First-principles data

| crystal | space group | case | theory | N(E) within ~0.4 eV of E_F [states/eV per atom] |
|---|---|---|---|---|
| La6SnBi | P4/mmm, #123 | neutral tin-on-bismuth antisite (SnBi), 32 atoms per supercell | r²SCAN | 1.183 |
| ordered NbSe1.75S0.25 | P3m1, #156 | - | LDA | 0.556 |
| Ti3Ga2N | P4132, #213 | - | HISS | 0.418 |
| Y4SiPTe2 | P2/m, #10 | neutral tellurium monovacancy (VTe) (site 1 of 2), 32 atoms per supercell | PBEsol | 0.375 |